Mg/Ti co-substituted AlN in the layered hexagonal phase, kept flat, with cation-site fractions of 8.33% and 8.33%, respectively (lattice-matched in plane to wurtzite (0001), biaxially strained by -2%, one SQS supercell (Al₄₀Mg₄Ti₄N₄₈)) was studied in r2SCAN+rVV10 (remark: not checked against measurements), where its energy relative to the wurtzite film equals 477.6 meV per formula unit.
Within HSE06 on r2SCAN+rVV10 geometries, layered hexagonal (held flat) GaN with In on 16.7% of the cation sites (clamped to the wurtzite phase's (0001) plane at 0% biaxial strain, one quasi-random Ga40In8N48 cell) (remark: not checked against measurements) is found to have an energy relative to the wurtzite film of 551.4 meV per formula unit.